DFT results

Within RPA@r2SCAN, AlBrI2 [Cm] is found to have an E$_{form}$ of -1.13 eV atom⁻¹.
Hf1 Mg1 O3 [R-3] was studied in r²SCAN (remark: doubtful: two programs disagree under PBEsol), where its E$_{form}$ equals -3.41 eV atom⁻¹.
Na2LaBiTe3S [Pm] was studied in PBEsol, where its E$_{form}$ equals -1.02 eV atom⁻¹.
B7N6P [R3m] was studied in mBEEF, where its E$_{form}$ equals -0.91 eV atom⁻¹.
Al1 Ga1 In2 Sb4 [Pm] was studied in PBEsol+SOC (remark: doubtful: it includes the strain energy of another functional's geometry), where its E$_{form}$ equals -0.07 eV atom⁻¹.
Within SevenNet-0 (machine-learned potential), TaIr5 [Cmmm] is found to have an E$_{form}$ of -0.43 eV atom⁻¹.
Within PBEsol, As1 Sb3 Si2 Zn2 [C2] is found to have an E$_{form}$ of 0.01 eV atom⁻¹.
Within PET-OMat-S (machine-learned potential), ZrMoN [P4/nmm] is found to have an E$_{form}$ of -1.17 eV atom⁻¹.
In1 Sn7 [I-42m] was studied in AM05, where its E$_{form}$ equals 0.00 eV atom⁻¹.
Sc2Zr2Ag [I4/mmm] was studied in SevenNet-0 (machine-learned potential), where its E$_{form}$ equals -0.14 eV atom⁻¹.
Within HSE06, Ti2ZrC [C2/m] is found to have an E$_{form}$ of -0.52 eV atom⁻¹.
Within mBEEF, BaAuSi3 [I4mm] is found to have an E$_{form}$ of -0.35 eV atom⁻¹.
As2 Ga3 In1 N2 [Pm] was studied in r²SCAN, where its E$_{form}$ equals -0.20 eV atom⁻¹.
Within PET-OMat-S+D3(BJ) (machine-learned potential), K2HgCl4 [C2/m] is found to have an E$_{form}$ of -1.64 eV atom⁻¹.
PtZn2Si [P63/mmc] was studied in PBEsol, where its E$_{form}$ equals -0.36 eV atom⁻¹.
Cs1 In1 S2 [I-4m2] was studied in SG4, where its E$_{form}$ equals -0.87 eV atom⁻¹.
Within optB88-vdW, Ta1 Ti2 Zn1 [P4/mmm] (remark: doubtful: it includes the strain energy of another functional's geometry) is found to have an E$_{form}$ of -0.08 eV atom⁻¹.
Within PET-OMat-S (machine-learned potential), Co2 Hf1 Si2 [I4/mmm] is found to have an E$_{form}$ of -0.75 eV atom⁻¹.
As3 Ga5 P1 Sb1 [R3m] was studied in r2SCAN+D3(BJ)-ATM, where its E$_{form}$ equals -0.38 eV atom⁻¹.
Within optPBE-vdW, TiWC [P31m] is found to have an E$_{form}$ of -0.52 eV atom⁻¹.
Within vdW-DF-cx, C4 Ca3 Co1 [C2/m] is found to have an E$_{form}$ of -0.15 eV atom⁻¹.
Within AM05, Ca1 Hg2 S5 Zn2 [R3m] (remark: doubtful: it includes the strain energy of another functional's geometry) is found to have an E$_{form}$ of -0.66 eV atom⁻¹.
As measured, ZrB2 (P6/mmm) has a formation enthalpy of -308.78 kJ/mol. Within optB86b-vdW, AlB2-type ZrB$_{2}$ is found to have an E$_{form}$ of -1.06 eV atom⁻¹.
Measurements on As1 In1 O4 (phase not stated) find a formation enthalpy of -233.8 kcal/mol (298 K). Within PBEsol, As1 In1 O4 [Cmcm] is found to have an E$_{form}$ of -1.45 eV atom⁻¹.